First-principles data

Formula; Symmetry; Method; Remark; Density of states N(E) averaged over approximately EF ± 0.2 eV [states/eV per atom]
NbMo2C2; No. 166; hybrid DFT (HSE06); -; 0.391
CaEuFe4Si4; No. 65; SCAN+rVV10; doubtful: the average over energy may be far from the value at the Fermi level itself, and can even change the other way; 0.933